Computed values

Zr₂Pt₂GaBi [I4̄2d, no. 122]
functional: r²SCAN
formation energy: -1.00 eV per atom

ordered SnSe₀.₅S₀.₅ [R3̄m, no. 166]
functional: r2SCAN+rVV10
mean Bader charge (Sn): 0.98 e
mean Bader charge (Se): -0.92 e
mean Bader charge (S): -1.05 e

Rb2NaUF8 [I-4m2]
functional: r2SCAN+U
formation energy: -3.41 eV per atom

UGeO4 [I41/amd]
functional: HSE
calculated band gap: 3.07 eV

C₆H₇K₂NO₉S [P1̄, no. 2]
functional: r2SCAN+rVV10
field gradient Vzz (N): 2.28 ×10²¹ V/m²
field gradient's asymmetry (N): 0.97
quadrupole coupling size (N): 1.13 MHz
highest NQR line (N): 1.12 MHz
field gradient Vzz (S): 6.82 ×10²¹ V/m²
field gradient's asymmetry (S): 0.08

K2H2Po [C2/c]
functional: r2SCAN + SOC
r2SCAN gap with the coupling: 2.84 eV

CrMn2Co [P4/mmm]
functional: r²SCAN
colour CIELAB (L*): 77
colour CIELAB (a*): 0.00
colour CIELAB (b*): -1
colour CIELAB (C*): 1

FeCo₃Al₂ [P4/mmm, no. 123]
functional: r²SCAN
net magnetic moment: 0.87 μB per atom